According to r2SCAN+rVV10, the band of the O-H stretch of hydrogen-bonded OH bonded to Ti (the lower in wavenumber of 2 such; 2 modes per cell) on anatase TiO2(001) surface carrying 4.7 terminal OH groups per nm² (1.3 nm² cell) (remark: such values missed their lab check in r2SCAN+rVV10; the real surface's full reconstruction is left out) has a mean harmonic wavenumber weighted by IR intensity of 2960 cm-1 and a harmonic wavenumber after deuteration (H → D) of 2163 cm-1.
At the ωB97M-V/SMD//B3LYP-D4 level, the first transition state in the aqueous cleavage of the Si-C bond of SiF3-CH2CH2SiH3 (a cluster model of SiC or SiCO) by HF (3 further explicit waters, etchant at 1 mol/L, associative path; at this point: Si-F forms and 2 H transfers) shows a WBI(Si–C_leaving) of 0.80, an IAO atomic charge at the Si centre of 1.98 e, a charge of the departing C atom in the intrinsic atomic orbital basis of -0.74 e and a WBI of the forming Si–F bond of 0.18.
According to DD-r2SCAN, the H–Ti complex (H_i–Ti_Ga) in β-gallia (on the Ga site with 6 O neighbours at a mean 2.00 Å, net spin 0 μB at charge +2 and 1 μB at charge +1, in a metastable form at charge +1) (remark: the pair isn't bound at some charges; the host also self-traps holes; such values missed their lab check) has a photoluminescence linewidth at 0 K for recombination of a valence-band hole with the defect in charge state +1 of 0.60 eV.
At the HSE level, the Te–S complex (Te_Si–S_Si) in diamond cubic elemental silicon (in its lowest form at each charge) shows an E(2+/+) - E_VBM of 0.80 eV, a rate of change with pressure of ET − EV for the (+2/+1) level of -9 meV/GPa and a pressure derivative of the (+2/+1) level depth below the conduction-band minimum of -9 meV/GPa.
According to HSE, a Si dangling bond (backed by three Si, a centre of the Pb family) with B in place of the Si near the interface of SiO2 on strained Si0.75Ge0.25(110), lattice-matched in-plane to Si (0.8 Å into the Si0.75Ge0.25 from interface 2) (remark: one site in one model; not checked against measurements) has a passivation reaction energy (negative if exothermic) exchanging atoms with α-rhombohedral B and Si (Fermi level at mid-gap of Si0.75Ge0.25) of 0.10 eV.
According to transition-state theory on r2SCAN+rVV10, the reaction NH3 → NH2* + H* (dissociative adsorption) on pristine Cu(110) surface (1.08 nm² cell) (remark: this method missed its lab check on barriers) has a log10 of the reaction rate per free site in s⁻¹ from the gas at 1 Torr and 300 °C of -0.2, a log10 of the reaction rate per free site in s⁻¹ from the gas at 1 Torr and 400 °C of 0.3, a base-10 logarithm of the rate constant (s⁻¹) at 100 °C, with the adsorbed state as the initial state of -4.8, a base-10 logarithm of the rate constant (s⁻¹) at 200 °C, with the adsorbed state as the initial state of -1.3, a base-10 logarithm of the rate constant (s⁻¹) at 300 °C, with the adsorbed state as the initial state of 1.1 and a base-10 logarithm of the rate constant (s⁻¹) at 400 °C, with the adsorbed state as the initial state of 2.7.
At the RPBE//rev-vdW-DF2 level, the reaction Ru(Me-amd)2(CO)2* → Ru(Me-amd)(CO)2* + Me-amd* on Al-terminated RuAl(100) precovered with 13.6 H per nm² (1.61 nm² cell, Me-amd: N,N'-dimethylacetamidinate) (remark: the barrier may be far too high, as the path may not begin at the reactant's lowest pose; the clean surface was searched harder than the layer; DFT didn't follow the whole path; the clean surface's value is doubtful; it binds differently on the clean surface) shows a change in apparent activation energy relative to the clean surface, both measured from the gas phase of -0.65 eV.
At the rev-vdW-DF2 level, the reaction dmap* → CH3N(CH2)CH2CH(CH3)O* + H* on Al/Cu-terminated θ-CuAl2(101) (dmap: 1-dimethylamino-2-propoxide) (remark: this method missed its lab check) shows a forward activation barrier from the adsorbed reactant of 1.68 eV.